Calculated properties

ωB97M-V//PBE0-D3(BJ) predicts that the gas-phase reaction ZnMe2(C2H4) → ZnMe2 + C2H4 (remark: not checked against measurements; a ligand is only loosely held) has a bond dissociation energy at 298 K (as an enthalpy) of 7.5 kJ mol⁻¹, a Gibbs energy change on reaction at 298 K and 1 bar of -21 kJ mol⁻¹, a Gibbs energy change on reaction at 500 K and 1 bar of -43 kJ mol⁻¹ and a Gibbs energy change on reaction at 700 K and 1 bar of -66 kJ mol⁻¹. HSE06 (partly with r2SCAN force constants) + T-matrix gives Sc on Al's site in wurtzite AlN [P63mc] (neutral) (remark: not checked against measurements) a frequency of resonant phonon scattering of 5.3 THz. r2SCAN+rVV10 gives Na adatom on a free-standing 1H-WSe₂ monolayer with a nearest-neighbour Se divacancy in the top layer (relaxed adsorption geometry, approach from above, periodic sheet of 79 atoms) a top filled electronic level, measured from the vacuum level on the side where the atom sits of -4.32 eV and a LUMO energy relative to the vacuum level on the atom's side of -3.82 eV. transition-state theory on r2SCAN-D4//PBE0-D3(BJ) gives the gas-phase reaction GaH2(NEtMe) → GaH2(NHMe) + C2H4 (remark: not checked against measurements) a log10 k∞ (s⁻¹) at 200 °C of -18.5, a log10 k∞ (s⁻¹) at 300 °C of -12.9 and a log10 k∞ (s⁻¹) at 400 °C of -9.0. PBEsol + Landauer transport gives Ru at the Σ17 (530)[001] symmetric tilt grain boundary in bcc Mo (substituting for Mo, 3.46 solute atoms per nm²) (remark: the same calculation in r2SCAN missed its lab check on pure metals' clean boundaries; the solute changed the boundary's structure; may not be converged) an added area-specific resistance vs. the undoped boundary of -0.057 fΩ m², a Sharvin-corrected specific resistance of 0.754 fΩ m², an average reflection probability R of 48.3 % and a Landauer conductance per unit area of 0.6397 ×10¹⁵ S/m². r²SCAN predicts that an O atom (bonded to 2 In and 1 Zn at 2.04 to 2.10 Å) in am-InGaZnO₄ (defect-free, melt-quenched sample 5) (remark: such values missed their lab check; a learned potential made the glass) has a NQCC C_Q for ¹⁷O of 3.83 MHz and a quadrupole asymmetry parameter η of 0.42. LC-ωPBE-D3(BJ)/SMD//B3LYP-D4 predicts that the breaking of the Ge-O bond in a cluster model of GeO₂, Ge(OH)F₂-OGe(OH)₃, on reaction with HF in the aqueous phase (3 additional explicit waters, etchant concentration 1 mol/L, associative mechanism, alternative to the lowest-energy path located) (remark: this method missed its lab check) has a free energy of activation ΔG_act (25 °C, max. rise from reactants or any prior minimum) of 43.5 kJ mol⁻¹. r2SCAN+rVV10 predicts that wz-AlN:Zn,Ti with 16.7% Zn and 16.7% Ti as percentages of all cation sites ((0001) film, +3% epitaxial strain, one Al₃₂Zn₈Ti₈N₄₈ SQS supercell) has a mean Z* of Al normal to the c axis of 2.68 e, a mean BEC of Al along c of 2.87 e, a mean Z* of Zn normal to the c axis of 1.91 e, a mean BEC of Zn along c of 2.06 e, a mean Z* of Ti normal to the c axis of 3.49 e and a mean BEC of Ti along c of 4.01 e. RPBE predicts that H in an interstitial site at the commensurate MoSi₂(110)/TiN(111) interface, MoSi₂ in its tetragonal form and TiN with Ti termination (one solute per 0.71 nm² of interface, lattice-matched at 4:9 surface cells with a 0.1° twist, mismatch strain of 0.9% and 0.6% taken up by TiN) (remark: the same calculation in r2SCAN missed its lab check; an idealized interface, with no sites tried inside the TiN; the conductor would break within itself first) has a Rice-Wang strengthening energy per solute atom (positive = strengthening, negative = embrittling), solute remaining on the TiN surface of -1.20 eV. r²SCAN gives an O vacancy occupied by a single H atom in amorphous In-Ga-Zn-O (In:Ga:Zn = 2:1:1) (charge -1, with H bonded to Zn at 1.85 Å, In at 2.02 Å, Zn at 2.10 Å, and 2.47 Å from the nearest O) (remark: a learned potential made the glass; this method's wavenumbers just missed their lab check) a maximum harmonic vibrational wavenumber of H of 1173 cm⁻¹ and a Bader charge of H of -0.50 e. HSE06 at r2SCAN's lattice predicts that a pair made of a substitutional C impurity at the O site and a substitutional C impurity at the O site in monoclinic gallium(III) oxide (charge -2, at a 3-fold site of O, Ci but nearly C2h symmetry, local vibrational mode: the 3rd highest of 3, shared by the defect's C and C) (remark: its lab check passed, but had no case like this; may lie within the host's longitudinal optical band) has a harmonic vibrational wavenumber of 833 cm⁻¹. transition-state theory on RPBE with r2SCAN+rVV10's prefactor gives a manganese adatom on tungsten (110) (remark: the same calculation in r2SCAN+rVV10 missed its lab check on barriers) a single-path hopping rate in the most favourable direction at 25 °C of 4.6e+06 s⁻¹, a single-path hopping rate in the most favourable direction at 100 °C of 6.5e+07 s⁻¹, a single-path hopping rate in the most favourable direction at 250 °C of 1.3e+09 s⁻¹ and a single-path hopping rate in the most favourable direction at 400 °C of 7.1e+09 s⁻¹.